First-principles data

HISS predicts that Zr3CuZn2 (P4/mmm) has a density of states within about 0.2 eV of the Fermi level of 0.693 states/eV per atom.